Simulation summary

r2SCAN on r2SCAN+rVV10 geometries predicts that a Cl atom (in ClMoO2; bonded to Mo; accepting an H bond from N) of the adsorbed product of the step N-H* + MoO2Cl2 → N-MoO2Cl* + HCl on aminated monoclinic HfO2(001), with 3.8 bridging NH2 and 3.8 bridging OH per nm² (coverage 0.95 per nm²) (remark: the surface is metastable, as it has a lower form; the product may have lower forms) has a ground-state QTAIM charge of Cl of -0.57 e, a Cl Bader charge (core-hole state, incl. hole charge) of 0.07 e and a Bader electrons gained by the adsorbate upon core-hole creation (overestimates the charge transfer) of 0.28.
r2SCAN on r2SCAN+rVV10 geometries gives a Cl atom (bonded to In, and to Ru of the surface; one of 2 alike) of intact adsorbed InCl3 on Ru(0001), with a quarter layer of O in hcp hollows (2×2) (coverage 0.99 per nm²) (remark: partly dissociated, with a bond stretched by over 18%; at best metastable, as a reacted form is lower) a ground-state QTAIM charge of Cl of -0.52 e, a Cl Bader charge (core-hole state, incl. hole charge) of 0.00 e and a Bader electrons gained by the adsorbate upon core-hole creation (overestimates the charge transfer) of 0.60.
r2SCAN on r2SCAN+rVV10 geometries gives a Cl atom (bonded to Ta; Cl-Ta 2.36 Å) of intact adsorbed TaCl5 on bare CoSi2(111), ending in a Si-Co-Si trilayer (coverage 0.91 per nm²) (remark: at best metastable, as a reacted form is lower) a ground-state QTAIM charge of Cl of -0.53 e.
r2SCAN on r2SCAN+rVV10 geometries predicts that a Cl atom (bonded to Si of the surface) of reacted BCl3 (split into CH3BCl2 (with CH3 from the slab, with no bond to the surface) and Cl (on Si)) on silylated SiO₂ (α-cristobalite, (101) face) with 2.4 –OSi(CH₃)₃ and 2.4 residual OH per nm² (0.61 nm⁻² coverage) (remark: one of several forms of this termination; other products may be lower) has a ground-state QTAIM charge of Cl of -0.77 e, a Cl Bader charge (core-hole state, incl. hole charge) of 0.01 e and a Bader electrons gained by the adsorbate upon core-hole creation (overestimates the charge transfer) of 0.19.